First-principles data

Crystal & Symmetry & System & Functional & Remark & Defect–defect interaction energy (negative if attractive) [eV] \\
\hline
TiSc8C6 & P1, No. 1 & near configuration & PET-MAD-S 1.6 (machine-learned potential) & doubtful: the cell, or its vacuum, may be too small for this result & 0.023 \\